Task: estimate the r2SCAN+rVV10 result for TlHfSe2F [P2_1/m, #11].
Answer: electron effective mass for density of states calculations 2.5 m₀, conduction band effective density of states Nc at 300 K 1e+20 cm^-3, ΔE to next CB 0.33 eV, mh* 1.1 m₀, density of states effective mass of holes 2.7 m₀ and Nv at 300 K 1.1e+20 cm^-3

Task: estimate the r2SCAN+rVV10 result for RbIrHCl6 [Pm, #6].
Answer: average volume per atom 25.4 A^3/atom

Q: What does r²SCAN give for Ca5Pt2Bi [I4/mcm, #140]?
A: The mean Ca Bader volume is 16.4 Å^3, the mean Pt Bader volume is 40.9 Å^3 and the mean Bi Bader volume is 61.3 Å^3.

Task: estimate the r2SCAN+rVV10 result for SbTe [Imm2, #44].
Answer: shear modulus 13.0 GPa, Young's modulus (Y) 33.8 GPa, Poisson ratio 0.30, crystallographic density Dx 6.15 g/cc, bulk modulus 25.3 GPa and universal anisotropy index A^U 11